Simulation summary

We ran rev-vdW-DF2 on the splitting of surface-bound CH3CH2OH into surface-bound CH2CH2OH and one hydrogen adatom on iridium (111) precovered with methylcyclopentadienyl at an areal density of 1.9 nm⁻² (1.61 nm² surface supercell) (remark: this method missed its lab check on clean surfaces' barriers; it binds differently on the clean surface; the clean surface's cell may differ in width) and found that its difference in gas-referenced transition-state energy between the covered and clean surfaces (covered − clean) is 0.37 eV.
When the reaction AlH(CH3)2* → AlH(CH3)* + CH3* on Al/Ni-terminated NiAl(110) precovered with 3.7 (Cp) per nm² (1.64 nm² cell) is calculated with optB88-vdW//rev-vdW-DF2 (remark: the same calculation in rev-vdW-DF2 missed its lab check on clean surfaces' barriers; the barrier may be far too high, as the path may not begin at the reactant's lowest pose; the clean surface's cell may differ in width), the difference in gas-referenced transition-state energy between the covered and clean surfaces (covered − clean) is 0.64 eV.
When Ti(CH3)Cl3(ads) → Ti(CH2)Cl3(ads) + H(ads) on C54 TiSi2(111) (Si termination, N(CH3)2 precoverage 3.7 nm⁻²) (1.36 nm² surface supercell) is calculated with r2SCAN+rVV10//rev-vdW-DF2 (remark: the same calculation in rev-vdW-DF2 missed its lab check on clean surfaces' barriers; the barrier may be far too high, as the path may not begin at the reactant's lowest pose; it binds differently on the clean surface), the difference in gas-referenced transition-state energy between the covered and clean surfaces (covered − clean) is 0.80 eV.
We ran r2SCAN+rVV10//rev-vdW-DF2 on the reaction Si2H6* → SiH3SiH2* + H* on Si-terminated Mo3Si(110) precovered with 7.4 Br per nm² (1.35 nm² cell) (remark: the same calculation in rev-vdW-DF2 missed its lab check on clean surfaces' barriers; the layer rearranges into a higher form than its reference, and a lower one may exist; it binds differently on the clean surface) and found that its difference in gas-referenced transition-state energy between the covered and clean surfaces (covered − clean) is 2.04 eV.
When oxygen transfer to the surface (WOCl4* → WCl4* + O*) on tetragonal WSi2(112) with Si termination and an initial Si adatom density of 14.5 nm⁻² (1.24 nm² surface supercell) is calculated with r2SCAN+rVV10//rev-vdW-DF2 (remark: the same calculation in rev-vdW-DF2 missed its lab check on clean surfaces' barriers; the barrier may be too high, as the path starts above the reactants' lowest state; the saddle has no imaginary mode on a rigid slab; the search may have missed a lower arrangement of the layer; the clean surface was searched harder than the layer; further bonds break past the saddle), the difference in gas-referenced transition-state energy between the covered and clean surfaces (covered − clean) is -0.07 eV.
We ran rev-vdW-DF2 on the splitting of surface-bound N2H4 into surface-bound NH2NH and one hydrogen adatom on rhodium (211) precovered with methylcyclopentadienyl at an areal density of 1.7 nm⁻² (1.78 nm² surface supercell) (remark: this method missed its lab check on clean surfaces' barriers; the layer has a lower arrangement that the search missed; the clean surface's cell may differ in width) and found that its difference in gas-referenced transition-state energy between the covered and clean surfaces (covered − clean) is 0.20 eV.
When the reaction Ru(CH2CHCHCH2)(PhEt)* + O* → Ru(cyclo[C(CHCH3)CHCHCHCHCH])(CH2CHCHCH2)* + OH* on Ru(0001) precovered with 5.0 O per nm² (1.59 nm² cell, PhEt: ethylbenzene) is calculated with optB88-vdW//rev-vdW-DF2 (remark: the same calculation in rev-vdW-DF2 missed its lab check on clean surfaces' barriers; the clean surface's cell may differ in width), the difference in gas-referenced transition-state energy between the covered and clean surfaces (covered − clean) is 0.80 eV.
We ran optB88-vdW//rev-vdW-DF2 on the reaction AlH(CH3)2* → AlH(CH3)* + CH3* on Al-terminated RuAl(100) precovered with 2.5 (EtCp) per nm² (1.61 nm² surface supercell) (remark: the same calculation in rev-vdW-DF2 missed its lab check on clean surfaces' barriers; the barrier may be too high, as the path starts above the reactants' lowest state; the layer rearranges into a higher form than its reference, and a lower one may exist; the search may have missed a lower arrangement of the layer; the barrier may be too low, as DFT didn't follow the whole path; the clean surface's cell may differ in width) and found that its difference in gas-referenced transition-state energy between the covered and clean surfaces (covered − clean) is 1.56 eV.
When the reaction Al(CH3)2Cl* → Al(CH3)Cl* + CH3* on Al-terminated γ-TiAl(110) precovered with 17.5 F per nm² (1.37 nm² surface supercell) is calculated with optB88-vdW//rev-vdW-DF2 (remark: the same calculation in rev-vdW-DF2 missed its lab check on clean surfaces' barriers; the layer has a lower arrangement that the search missed; the barrier may be too high, as the path starts above the reactants' lowest state; the surface itself rearranges; the search may have missed a lower arrangement of the layer; may include a further rebuilding of the surface; DFT didn't follow the whole path; it binds differently on the clean surface), the difference in gas-referenced transition-state energy between the covered and clean surfaces (covered − clean) is 0.92 eV.
We ran r2SCAN+rVV10//rev-vdW-DF2 on cleavage of SiH3CH3* into SiH2CH3* and H* on CoSi(100) with Co/Si termination and 1.9 preadsorbed EtCp per nm² (1.56 nm² surface supercell) (remark: the same calculation in rev-vdW-DF2 missed its lab check on clean surfaces' barriers; the slab's lower magnetic state isn't used; the clean surface's cell may differ in width) and found that its difference in gas-referenced transition-state energy between the covered and clean surfaces (covered − clean) is 0.05 eV.
We ran RPBE//rev-vdW-DF2 on the reaction (CH3)3CNH2* → CH3C(CH2)(CH3)NH2* + H* on Mo(110) precovered with 1.7 PhEt per nm² (1.75 nm² cell, PhEt: ethylbenzene) (remark: the layer rearranges into a higher form than its reference, and a lower one may exist; the search may have missed a lower arrangement of the layer; the clean surface's cell may differ in width) and found that its difference in gas-referenced transition-state energy between the covered and clean surfaces (covered − clean) is 0.94 eV.
We ran RPBE//rev-vdW-DF2 on the reaction SiH2Cl2* → SiH2Cl* + Cl* on Ru/Si-terminated CsCl-type RuSi(110) precovered with 12.3 O per nm² (0.97 nm² surface supercell) (remark: the layer has a lower arrangement that the search missed; the surface itself rearranges; the layer rearranges into a higher form than its reference, and a lower one may exist; the search may have missed a lower arrangement of the layer; may include a further rebuilding of the surface; only an estimate, as no saddle converged; it binds differently on the clean surface) and found that its difference in gas-referenced transition-state energy between the covered and clean surfaces (covered − clean) is 2.79 eV.
When the reaction AlH3(N(CH3)3)* → AlH3* + N(CH3)3* on Al-terminated θ-CuAl2(001) precovered with 0.5 iPr-amd per nm² (1.83 nm² cell, iPr-amd: N,N'-diisopropylacetamidinate) is calculated with RPBE//rev-vdW-DF2 (remark: only an estimate, as no saddle converged; the clean surface's cell may differ in width), the difference in gas-referenced transition-state energy between the covered and clean surfaces (covered − clean) is 0.23 eV.
When the reaction Co(tmeda)Cl2* → Co(CH3N(CH2)CH2CH2N(CH3)CH3)Cl2* + H* on Si-terminated CoSi2(111) precovered with 8.1 H per nm² (1.49 nm² cell, tmeda: tetramethylethylenediamine) is calculated with r2SCAN+rVV10//rev-vdW-DF2 (remark: the same calculation in rev-vdW-DF2 missed its lab check on clean surfaces' barriers; the layer has a lower arrangement that the search missed; the barrier may be far too high, as the path may not begin at the reactant's lowest pose; the clean surface was searched harder than the layer; the clean surface's value is doubtful), the difference in gas-referenced transition-state energy between the covered and clean surfaces (covered − clean) is 1.86 eV.
When the reaction AlH(CH3)2* → Al(CH3)2* + H* on Al-terminated Al3Ta(110) precovered with 7.2 Br per nm² (1.4 nm² cell) is calculated with r2SCAN+rVV10//rev-vdW-DF2 (remark: the same calculation in rev-vdW-DF2 missed its lab check on clean surfaces' barriers; the layer has a lower arrangement that the search missed; the barrier may be too high, as the path starts above the reactants' lowest state; the saddle has no imaginary mode on a rigid slab; the surface itself rearranges; counts from the reactant's rearranged layer; the top may be too high, as its layer is in a higher form than the reactant's; may include a further rebuilding of the surface; it binds differently on the clean surface), the difference in gas-referenced transition-state energy between the covered and clean surfaces (covered − clean) is 1.22 eV.
When Ni(CH2CHCH2)2* → Ni(CH2CHCH2)(CH2CHCH)* + H* on Ni/Si-terminated NiSi(111) with 2.6 preadsorbed N(CH3)2 per nm² (1.16 nm² surface supercell) is calculated with optB88-vdW//rev-vdW-DF2 (remark: the same calculation in rev-vdW-DF2 missed its lab check on clean surfaces' barriers; the layer rearranges into a higher form than its reference, and a lower one may exist; it binds differently on the clean surface), the difference in gas-referenced transition-state energy between the covered and clean surfaces (covered − clean) is 1.20 eV.
When H2* → 2 H* on Al/Sc-terminated Al3Sc(111) with 8.6 Cl atoms per nm² preadsorbed (1.16 nm² surface supercell) is calculated with r2SCAN+rVV10//rev-vdW-DF2 (remark: the same calculation in rev-vdW-DF2 missed its lab check on clean surfaces' barriers; it binds differently on the clean surface), the difference in gas-referenced transition-state energy between the covered and clean surfaces (covered − clean) is 0.26 eV.
When the elementary step Si2Cl6* → SiCl2SiCl3* + Cl* on the Si termination of TaSi2(10-12) at 5.2 nm⁻² I precoverage (1.53 nm² surface supercell) is calculated with optB88-vdW//rev-vdW-DF2 (remark: the same calculation in rev-vdW-DF2 missed its lab check on clean surfaces' barriers; the saddle has no imaginary mode on a rigid slab; it binds differently on the clean surface), the difference in gas-referenced transition-state energy between the covered and clean surfaces (covered − clean) is 0.95 eV.
When the reaction RhCl(CO)2* → Rh(CO)2* + Cl* on Si-terminated MnP-type RhSi(011) (axes b < a < c) precovered with 7.6 Cl per nm² (1.58 nm² surface supercell) is calculated with RPBE//rev-vdW-DF2 (remark: the layer rearranges into a higher form than its reference, and a lower one may exist; the top lies below the separated reactants or products), the difference in gas-referenced transition-state energy between the covered and clean surfaces (covered − clean) is 2.58 eV.
When the reaction SiH2I2* → SiH2I* + I* on Si-terminated NbSi2(10-12) precovered with 13.7 Si per nm² (1.53 nm² cell) is calculated with RPBE//rev-vdW-DF2 (remark: the layer has a lower arrangement that the search missed; it binds differently on the clean surface), the difference in gas-referenced transition-state energy between the covered and clean surfaces (covered − clean) is 1.02 eV.
When the reaction MoH2Cp2* → MoH2(Cp)* + (Cp)* on Si-terminated tetragonal MoSi2(112) precovered with 6.1 Cl per nm² (1.65 nm² cell) is calculated with r2SCAN+rVV10//rev-vdW-DF2 (remark: the same calculation in rev-vdW-DF2 missed its lab check on clean surfaces' barriers; the surface itself rearranges; the layer rearranges into a higher form than its reference, and a lower one may exist; the search may have missed a lower arrangement of the layer; may include a further rebuilding of the surface; DFT didn't follow the whole path; it binds differently on the clean surface; the clean surface's value is doubtful), the difference in gas-referenced transition-state energy between the covered and clean surfaces (covered − clean) is 1.95 eV.